compound  space group  case  functional  avg. 1NN radial relaxation around the defect (+ outward, − inward) [Å]  largest host-atom relaxation distance [Å]
FePtNi6  Fm-3m, cubic  neutral nickel-on-platinum antisite (NiPt), 32-atom cell  r²SCAN  -0.041  0.041
Zr2RuC  P63/mmc, hexagonal  neutral vacancy on the carbon sublattice (VC), 32-atom cell  r²SCAN  0.071  0.072
Ni3InBi  P-6m2, hexagonal  neutral nickel-on-indium antisite (NiIn), 30-atom cell  GGA-PBE  -0.102  0.110
post-perovskite magnesium metagermanate  -  neutral vacancy on the magnesium sublattice (VMg), 30-atom cell  GGA-PBEsol  0.058  0.182
CuAu-type In0.5Ga0.5As  -  neutral gallium-on-arsenic antisite (GaAs), under +1.5% of biaxial strain in the (001) plane, 32-atom cell  GGA-PBE  -0.006  0.145
In2CO  R3m, rhombohedral  neutral vacancy on the carbon sublattice (VC), 28-atom cell  GGA-PBE  0.017  0.217
ZnAl6SiN8  Pm  neutral Al vacancy (site 1 of 4), 32-atom cell  GGA-PBE  0.220  0.259
lithium aluminum disulfide  P3m1, trigonal  neutral sulfur-on-lithium antisite (SLi), 36-atom cell  GGA-PBEsol  0.112  0.152
LiCuO  Cmme, orthorhombic  neutral vacancy on the oxygen sublattice (VO), 24-atom cell  GGA-PBE  -0.130  0.239
GeBi2Se2Te2  R3m  neutral Bi vacancy (site 1 of 2), 28-atom cell  rev-vdW-DF2  -0.038  0.244
AuCuSn2  P3m1, trigonal  neutral copper-on-tin antisite (CuSn) (site 4 of 6), 36-atom cell  r²SCAN  -0.055  0.111
In2GaAl2As5  Cm, monoclinic  neutral vacancy on the arsenic sublattice (VAs) (next to 3 Al and 1 In), 30-atom cell  GGA-PBEsol  -0.248  0.944
Fe6CoPt  P4/mmm, tetragonal  neutral vacancy on the platinum sublattice (VPt), 32-atom cell  GGA-PBEsol  -0.147  0.148
Na3Cl2Br  I4/mmm  neutral Na vacancy (next to 4 Br and 2 Cl), 30-atom cell  r²SCAN  -0.005  0.114
Al7AsSb6  R3m  neutral Al vacancy (site 3 of 7), 42-atom cell  r²SCAN  -0.176  0.217
Tl2WCl6  Fm-3m, cubic  neutral vacancy on the tungsten sublattice (VW), 36-atom cell  GGA-PBE  0.354  0.765